First-principles data

[HSE06] AgCuCdSnSe3S (P1): electron effective mass = 0.10 electron masses
[r²SCAN] triclinic KNaCdSiS2Se2 (P1, no. 1): electron effective mass = 0.25 electron masses
[r²SCAN] rhombohedral MgHfO3 (R32, no. 155): electron effective mass = 1.17 electron masses
[r²SCAN] cubic Fr2KScI6 (Fm-3m, no. 225) (remark: doubtful): electron effective mass = 1.93 electron masses
[LDA] CsKSbH (P3m1): electron effective mass = 0.33 electron masses
[vdW-DF2] trigonal RbGeSbI6 (P312, no. 149) (remark: doubtful: it relaxed to a cell whose proportions differ from the given one's by over 8%): electron effective mass = 0.53 electron masses
[r²SCAN] monoclinic ordered CsAuTe0.5Se2.5 (C2, no. 5): electron effective mass = 0.41 electron masses
[r²SCAN] orthorhombic Cs3TaTe2Po2 (Fmm2, no. 42): electron effective mass = 0.92 electron masses
[r²SCAN] rhombohedral ordered Cd0.6Mg0.4S0.8Te0.2 (R3m, no. 160): electron effective mass = 0.19 electron masses
[mBJ] AlNbO4 (P2/c): electron effective mass = 1.73 electron masses
[PBEsol] AlIn3S2Se4 (P1): electron effective mass = 0.16 electron masses
[mTASK] orthorhombic Ca4TeSeF4 (Cmmm, no. 65) (remark: doubtful): electron effective mass = 1.71 electron masses